crystal  space group  functional  average distance from Zn to its 8 nearest neighbors [Å]
Ca2MgZnGa4Al2  C222  r2SCAN meta-GGA  2.786